Calculated properties

hydrogen interstitial (H_i) in a-In-Ga-Zn-O with In:Ga:Zn = 1:3:6, 154-atom sample no. 5, Fermi level at the conduction band minimum, against ½H2 | HSE06 (remark: a learned potential made the glass; not checked against measurements) | E<sub>f</sub> at the most stable site (q = +1): -0.84 eV | defect formation energy at the lowest-energy site (q = -1, only the hydride counted for q = -1): 0.54 eV
clean NiAl(110) slab, O atom (bonded to C; one of 4 alike) of intact adsorbed Mo(CO)6, coverage 1.08 per nm² | RPBE ΔSCF on r2SCAN+rVV10 geometries (remark: its lab check passed, but had no case like this; at best metastable, as a reacted form is lower) | E<sub>B</sub>(O 1s) (E<sub>F</sub> = 0, calibrated to one experimental line): 532.66 eV
gas-phase dissociation YMe2 → YMe + CH3 | PBE0-D3(BJ)//ωB97X-D3(BJ) (remark: not checked against measurements) | bond dissociation energy at 0 K: 2.53 eV
parallel-aligned MoSe<sub>2</sub> bilayer undergoing in-plane interlayer translation from AbA BcB to AbA CaC registry, under a vertical pressure of 0.5 GPa, sites lettered from the bottom, anions in capitals | LDA (remark: not checked against measurements) | 2D stiffness coefficient C11 of a single layer: 124.4 N/m | 2D stiffness coefficient C12 of a single layer: 26.0 N/m
amorphous In-Ga-Zn oxide (In:Ga:Zn = 2:1:1), O atom (neighbours Zn at 1.99 Å (which has 4 O), In at 2.08 Å (5 O), In at 2.08 Å (5 O); 2.75 Å from the defect) at an O vacancy (charge 0; the missing O was bonded to 1 In and 2 Ga; nearest metals Ga at 1.6 Å, Ga at 1.6 Å, In at 2.1 Å, Zn at 3.2 Å and In at 3.2 Å) | HSE06 on r2SCAN geometries (remark: such values missed their lab check; a learned potential made the glass; the sign means little, as η is near 1) | C_Q (e²qQ/h) of ¹⁷O: -3.80 MHz | asymmetry η<sub>Q</sub> of the quadrupole coupling tensor: 0.96
GeF<sub>2</sub>I<sub>2</sub> → GeFI<sub>2</sub> + F (gas phase) | ωB97M-V//ωB97X-D3(BJ) (remark: not checked against measurements) | bond dissociation energy at 0 K: 4.92 eV
amorphous In-Zn-O with In:Zn = 1:2, O atom (bonded to 1 In and 3 Zn; 3.74 Å from the defect) at interstitial H (charge -1; as a hydroxyl; nearest metals Zn at 2.5 Å, Zn at 2.5 Å, In at 2.5 Å, Zn at 2.6 Å and Zn at 2.8 Å) | r2SCAN (remark: not checked against measurements; a learned potential made the glass; metals trap two of the electrons, and in HSE06 such forms are almost never as stable as charge +1; without the cell's charged background, about 0.2 eV higher per unit of positive charge; with the core hole its sign may differ) | O 1s XPS binding energy shift (initial-state approximation) referenced to the mean of all O sites in the defect-free film: 0.12 eV | initial-state ΔBE(O 1s) vs. the same atom without the defect: -0.03 eV
carbon (No. 227), Frank partial of vacancy type, Burgers vector 1/3⟨111⟩, line along ⟨110⟩, fault plane (111), lowest core structure found, dipole array with cores 11 Å apart | dielectric-dependent r2SCAN hybrid on r2SCAN geometries (remark: not checked against measurements; a split core, whose energy depends on the cell) | E<sub>core</sub> + E<sub>el</sub> + E<sub>SF</sub> per unit length of dislocation: 3.605 eV/Å
bare W(110), reaction Si2Cl6 → Si2Cl5* + Cl*, 1.13 nm² cell | r2SCAN+rVV10 (remark: this method missed its lab check on barriers) | apparent activation energy relative to the separated reactants: -0.71 eV
OH-terminated amorphous Al<sub>2</sub>O<sub>3</sub> (7.2 OH nm⁻²), reaction Mo(CO)6 → Mo(CO)5* + CO at a full inhibitor layer of (dimethylamino)trimethylsilane (bound by SiMe3(NMe2) + H* → SiC3H9* + C2H7N; 2.7 per nm²), 1.11 nm² cell | ωB97M-V//r2SCAN+rVV10 (remark: not checked against measurements; one patch of a glass that a learned potential made; the separated products may be too high; the slab has a lower form) | ΔE, separated reactants → separated products: 1.27 eV
gas-phase reaction BH2Et → BH + C2H6 | ωB97M(2)//PBE0-D3(BJ) (remark: not checked against measurements) | reaction enthalpy at 298 K: 355.8 kJ mol⁻¹
InGaZnO<sub>4</sub> (amorphous, quench rate = 270 K/ps), In atom (with a share of the trapped electrons; neighbours O at 2.17, 2.23, 2.35 and 2.37 Å; nearest metal Ga at 2.71 Å; 1.99 Å from the defect) at an O vacancy (charge 0; the missing O was bonded to 1 In and 2 Ga; nearest metals Ga at 1.7 Å, In at 2.0 Å, Ga at 2.1 Å, Ga at 3.0 Å and Zn at 3.3 Å) | HSE06 ΔSCF on r2SCAN geometries (remark: not checked against measurements; a learned potential made the glass) | ΔE<sub>B</sub>(In 3d) with respect to the pristine-film In average: -0.19 eV
zinc-blende GaP (F-43m), vacancy of Ga next to interstitial H, in its lowest form at each charge | HSE06 (remark: it may have changed its form; not checked against measurements) | thermodynamic transition level -1/-2 above the valence band edge for -2% biaxial strain on (001), in the most stable defect orientation: 0.759 eV
bare anatase TiO2(001) | r2SCAN+rVV10 (remark: the real surface's reconstruction is left out; a thin slab's edges, which may be those of its other face) | energy of the top of the valence band relative to the vacuum level: -6.82 eV | absolute CBM position (vacuum level at 0): -4.43 eV
CCCC adsorbed on the Si-terminated NbSi<sub>2</sub>(10-12) surface | r2SCAN+rVV10//rev-vdW-DF2 (remark: the same calculation in rev-vdW-DF2 missed its lab check) | formation energy (reference species: CH<sub>4</sub>(g), H<sub>2</sub>(g)): 6.22 eV
the reaction acac* + H2O* → Hacac* + OH* on Rh(111), Hacac: acetylacetone (enol), acac: acetylacetonate | r2SCAN+rVV10//rev-vdW-DF2 (remark: the same calculation in rev-vdW-DF2 missed its lab check; the saddle is mainly another motion than the bond's breaking; the slab's lower magnetic state isn't used) | reaction barrier referenced to the separately adsorbed reactants: 0.24 eV
aqueous cleavage of the Si-O bond of Si(CH3)3-OSi(OH)3 (a cluster model of a silylated oxide or low-k film) by HO2⁻ (keeping its O-O bond), 3 further explicit waters, etchant at 1 mol/L, associative path | r2SCAN-D4/SMD//B3LYP-D4 (remark: this method missed its lab check; in ωB97M-V/SMD it lies below a neighboring minimum, so is no barrier from that side) | ΔG<sub>TS1</sub> relative to the sum of the isolated reactants (Si–O bond making, T = 25 °C): 50.2 kJ mol⁻¹
otherwise clean Si<sub>0.5</sub>Ge<sub>0.5</sub>(001)-2×1 with its in-plane lattice constant fixed to that of Si (strain −2.0%), reaction SiH2* → SiH* + H* (decomposition of an adsorbed fragment; the group's H moves to a surface Si atom that is two bonds from its site) bridging the two atoms of one dimer (Si and Si), 2.36 nm² cell | r2SCAN+rVV10 (remark: one random arrangement of the alloy) | transition-state interatomic distance of the H–Si bond made in the reaction: 1.72 Å | transition-state interatomic distance of the Si–H bond broken in the reaction: 1.79 Å | lower bound on the imaginary mode frequency at the first-order saddle point: 282 1/cm
disordered RuO<sub>2</sub> adlayer on Ru(0001) with surface OH coverage of 3.8 per nm² (model of native RuOx on Ru), reaction O-H* + MoOF4 → O-MoOF3* + HF, 1.57 nm² cell | optB88-vdW//r2SCAN+rVV10 (remark: r2SCAN+rVV10 missed its lab check on barriers; its electronic state is in doubt; one patch of a glass that a learned potential made) | apparent activation energy relative to the separated reactants: -0.90 eV
RuH2(PF3)4 adsorbed on Ru(0001) | rev-vdW-DF2 (remark: an adsorbed state has a lower form, perhaps behind a barrier; some starts fell apart, so it may be short-lived) | change in zero-point vibrational energy (ZPVE) upon adsorption: -0.04 eV | total net Bader charge summed over the adsorbate atoms: -0.10 e | work function change upon adsorption at one adsorbate per 1.59 nm²: -0.59 eV | ω<sub>max</sub> of the adsorbate (harmonic): 1914 1/cm
gas-phase ion-pair formation e⁻ + AlMePh → AlMe⁺ + Ph⁻ + e⁻ | PBE0-D3(BJ)//ωB97X-D3(BJ) (remark: not checked against measurements) | minimum energy thermochemically required for the reaction at 0 K: 9.13 eV
a 5-layer stack of BN in Ab Ba Ab Ba Ab stacking, sites lettered from the bottom, anions in capitals | LDA (remark: not checked against measurements) | lattice constant (fixed at the monolayer value): 2.489 Å | ΔV (top vacuum − bottom vacuum): 0.0 mV | out-of-plane polarization P_2D (positive upward): 0.000 pC/m
a shorted capacitor of wurtzite Al0.75Y0.25N (0001) between Si-ended NiSi2(111) electrodes, 8 cation planes thick, ordered alloy with zigzag chains of the rarer cation, fluorite-type NiSi2 strained to fit the film, abrupt single-domain model | LDA on r2SCAN+rVV10 geometries (remark: the same calculation in r2SCAN+rVV10 missed its lab check; includes any change in the interface's bonding) | switching-induced shift of the electron injection barrier (P away from minus toward the electrode): 0.32 eV
Si(100)-(2×1), with one H on each dimer atom, reaction Si-H* + RuCpEt(CO)2 → Si-Ru(C5H5)(CO)2* + C2H6 (RuCpEt(CO)2 = dicarbonyl(cyclopentadienyl)(ethyl)ruthenium), 1.18 nm² cell | r2SCAN+rVV10 | final-state (FS) bond length of the new Ru–Si bond: 2.42 Å
NH<sub>2</sub>/NH-terminated β-Si<sub>3</sub>N<sub>4</sub>(0001) (6.0 NH<sub>2</sub>/nm², 6.0 NH/nm²), etch step (*N)2(*NH)SiCl + HF(g) + H2O(g) → (*N)2(*NH)SiF + HCl(g) + H2O(g) (HF replacing Cl, with H2O as the proton's relay), 1.50 nm² cell | r2SCAN+rVV10 | outward dipole difference per cell, μ<sub>final</sub> − μ<sub>initial</sub>, between the surfaces after and before the step, with any gaseous product desorbed: 0.00 e Å
Ru at the Cu(111)/TiN(111) coincidence interface with Ti-terminated TiN, one solute atom per 0.66 nm², matched at 4:3 surface cells, rotated by 30°, TiN strained by -2.4% and -2.4% | RPBE (remark: not checked against measurements; an idealized interface, with no sites tried inside the TiN) | lowest segregation energy, referenced to a substitutional site in bulk Cu (negative values favour segregation): -0.90 eV
clean TiN(100) surface after uptake of 2.8 Cl atoms/nm², 0.71 nm² cell | r2SCAN+rVV10 | mean net atomic charge (Bader) of added Cl with 1 Ti neighbours: -0.65 e | d_Cl-Ti (avg.), added Cl bound to 1 Ti: 2.296 Å
gas-phase ion-pair formation e⁻ + IrCp(NMe3) → IrCp⁻ + NMe3⁺ + e⁻ | r2SCAN-D4//ωB97X-D3(BJ) (remark: not checked against measurements) | minimum energy thermochemically required for the reaction at 0 K: 8.07 eV
H/Ge(100)-(2×1) at one H per dimer atom, SiH4 adsorbed, 1.28 nm² cell | transition-state theory on rev-vdW-DF2//r2SCAN+rVV10 (remark: not checked against measurements) | Arrhenius activation energy of molecular desorption at 250 °C: 0.08 eV | decadic logarithm of the molecular desorption rate constant in s⁻¹ at 150 °C: 12.8 | decadic logarithm of the molecular desorption rate constant in s⁻¹ at 250 °C: 13.0 | decadic logarithm of the molecular desorption rate constant in s⁻¹ at 450 °C: 13.2
MeOH adsorbed on fluorinated monoclinic HfO2(-111), with 18.3 F per nm², coverage 0.76 per nm², intact | r2SCAN+rVV10 (remark: not checked against measurements; the surface is metastable, as it has a lower form; a bond of the surface opens) | E<sub>ads</sub> (negative for stable adsorption): -1.34 eV
Ga<sub>2</sub>O<sub>3</sub> with an amorphous structure, O atom (bonded to 3 Ga; 3.88 Å from the defect) at interstitial H (charge -1; as H on metal; nearest metals Ga at 1.6 Å, Ga at 2.2 Å, Ga at 2.5 Å, Ga at 2.6 Å and Ga at 3.2 Å) | HSE06 on r2SCAN geometries (remark: such values missed their lab check; a learned potential made the glass; usually not the lowest form at this charge; includes a lasting rearrangement of the glass) | C_Q (e²qQ/h) of ¹⁷O: 6.44 MHz
wurtzite aluminum nitride (No. 186), Sr at the Al position, with the pure elements as reservoirs | rev-vdW-DF2 with HSE06 band edges (remark: not converged with the cell's size; not checked against measurements) | formation energy ΔE<sub>f</sub> with the Fermi level at the center of the bandgap: 4.63 eV | equilibrium charge state for a mid-gap Fermi level: -1 e